Calculated properties

Q: What does r2SCAN+rVV10 give for CsSiBr$_{3}$ (R3m, #160)?
A: The calculated Kane energy of the transition across the least direct gap is 4.44 eV and the calculated height of the onset of absorption above the band gap is 0.05 eV.

Task: estimate the r²SCAN result for Hg$_{2}$PdF$_{4}$ (Immm, #71).
Answer: calculated Kane energy of the transition across the least direct gap 1.65 eV

Task: estimate the r2SCAN+rVV10 result for Mg$_{3}$AsP (R$\bar{3}$, #148).
Answer: calculated Kane energy of the transition across the least direct gap 0.00 eV and calculated height of the onset of absorption above the band gap 0.62 eV

Q: What does r2SCAN+rVV10 give for InBr$_{3}$ (C2/m, #12)?
A: The calculated Kane energy of the transition across the least direct gap is 1.48 eV.